Calculated properties

Formula & Symmetry & Theory & Result \\
\hline
Al4VO7 & Cmcm & r2SCAN+U & ΔE to next VB (same spin) 0.05 eV \\
La2NiPtO6 & C2/m & r2SCAN+U & ΔE to next VB (same spin) 0.20 eV \\
Ba3CrTa2O9 & C2/m & r2SCAN+U & ΔE to next VB (same spin) 0.98 eV \\
Pb2BiFeO6 & C2/m & r2SCAN+U & ΔE to next VB (same spin) 0.01 eV \\
SrMn6O11 & Cmc21 & r2SCAN+U & ΔE to next VB (same spin) 0.15 eV \\
InGa2CrSe6 & C2/c & DFT-r2SCAN & ΔE to next VB (same spin) 0.01 eV \\
AgW(PO4)2 & C2/m & r2SCAN+U & ΔE to next VB (same spin) 0.11 eV \\
Sr3CoN3 & P63/m & DFT-r2SCAN & ΔE to next VB (same spin) 0.01 eV \\
K2YPuTe4 & P2/m & r2SCAN+rVV10 & ΔE to next VB (same spin) 0.09 eV \\
Ca2AgWO6 & P21/c & DFT-r2SCAN & ΔE to next VB (same spin) 0.00 eV \\
MgFe(SeO4)2 & I-4m2 & r2SCAN+U & ΔE to next VB (same spin) 1.71 eV \\
Na3Mg2RuO6 & C2/m & DFT-r2SCAN & ΔE to next VB (same spin) 0.13 eV \\
Ce3ZnAlS7 & P63 & DFT-r2SCAN & ΔE to next VB (same spin) 0.00 eV; energy spacing ΔE between the α- and β-spin valence-band tops 1.27 eV \\
CaV2O4 & R3m & r2SCAN+U & ΔE to next VB (same spin) 0.05 eV \\
CdPuF5 & C2/c & DFT-r2SCAN & ΔE to next VB (same spin) 0.00 eV \\
SrMn(PO4)2 & C2/m & r2SCAN+U & ΔE to next VB (same spin) 0.04 eV \\